Computed values

chalcopyrite GaCuTe2 (101) surface, Cu termination above Te, from the bulk band edges / HSE / VBM depth below vacuum 5.1 eV
Nb2MgO4 (011) surface (Pbcm, #57), a half-occupied layer of Nb termination above 2 O, from the bulk band edges / r²SCAN / VBM depth below vacuum 3.5 eV
N2H7Zn4P3O12 (01-1) surface (P-1, #2), H (out of H2O) termination above O, HO (out of H2O) and N, from the bulk band edges / r²SCAN / VBM depth below vacuum 6.8 eV
Sr3Se2S (10-10) surface (P-3m1, #164), Sr (out of SrSe) termination above Se (out of SrSe) and SrS, from the bulk band edges / HSE / VBM depth below vacuum 3.2 eV
Cs3U2O10P (100) surface (C2/c, #15), O termination above O, O and CsUP, from the bulk band edges / r²SCAN / VBM depth below vacuum 6.0 eV
ScCuS2 (10-12) surface (P3m1, #156), S termination above Sc, from the bulk band edges / r²SCAN / VBM depth below vacuum 5.1 eV
Ca4As2S (001) surface (I-42d, #122), a half-occupied layer of S termination above 2 Ca, from the bulk band edges / r²SCAN / VBM depth below vacuum 3.8 eV
Ca2NF (210) surface (Fd-3m, #227), Ca termination above Ca2N2F2, from the bulk band edges / r²SCAN / VBM depth below vacuum 2.9 eV
ordered Sr0.5Ca0.5Se (10-17) surface (R-3m, #166), a half-occupied layer of Sr termination above Se, from the bulk band edges / r2SCAN+rVV10 / VBM depth below vacuum 4.4 eV
Y2Se3 (001) surface (Fddd, #70), YSe2 termination above Y2Se2, from the bulk band edges / HSE / VBM depth below vacuum 5.6 eV
ZnBeGe2As4 (001) surface (I-4, #82), a half-occupied layer of ZnGe termination above 2 As, from the bulk band edges / r²SCAN / VBM depth below vacuum 4.5 eV
MnSb2O4 (210) surface (P4_2/mbc, #135), a half-occupied layer of Mn termination above SbO2, from the bulk band edges / r2SCAN+U / VBM depth below vacuum 4.7 eV
WScBiO6 (10-10) surface (P-31c, #163), Sc (out of ScW) termination above 2 O, 2 O, W (out of ScW) and 2 O, from the bulk band edges / r²SCAN / VBM depth below vacuum 4.6 eV
CdNaSb (101) surface (Pnma, #62), NaSb termination above Na, from the bulk band edges / r2SCAN+rVV10 / VBM depth below vacuum 3.6 eV
CoSmO3 (010) surface (Pnma, #62), a half-occupied layer of Co termination above O, from the bulk band edges / HSE (remark: 4f levels left out) / VBM depth below vacuum 7.0 eV
CaB3O6H (010) surface (Pna2_1, #33), OH termination above O, from the bulk band edges / HSE / VBM depth below vacuum 8.2 eV
ZrBa2F8 (001) surface (Pnma, #62), 2 F termination above F, from the bulk band edges / r²SCAN / VBM depth below vacuum 9.0 eV
WTmO4Cl (010) surface (P-1, #2), Cl termination above O, from the bulk band edges / r²SCAN (remark: 4f levels left out) / VBM depth below vacuum 8.4 eV
Bi2TeO6 (Cmce), (110) surface, ending in half a plane of TeO2 over O, from the bulk band edges / HSE / VBM depth below vacuum 7.5 eV
Bi2OS2 (P4/nmm), (100) surface, ending in Bi2OS2 over Bi2OS2, from the bulk band edges / HSE / VBM depth below vacuum 5.3 eV
LiClO4·3H2O (P63mc), (11-20) surface, ending in half a plane of H over half a plane of H and O, from the bulk band edges / HSE / VBM depth below vacuum 8.5 eV
CrRb2F5 (001) surface (Pnma, #62), Rb termination above F, from the bulk band edges / HSE / VBM depth below vacuum 6.1 eV
SrGe7P12 (R-3), (11-20) surface, ending in half a plane of SrGe over P, from the bulk band edges / r²SCAN / VBM depth below vacuum 4.8 eV
Sr3Fe2O5 (Immm), (011) surface, ending in half a plane of Sr over O, Sr and O, from the bulk band edges / r2SCAN+U / VBM depth below vacuum 3.0 eV